DFT results

Formula  Space group  Method  V_zz at the Pt nucleus [×10²¹ V/m²]  Quadrupole asymmetry parameter for platinum
LaPt₂Cu  R-3m  DFT (r2SCAN)  25.7  0.00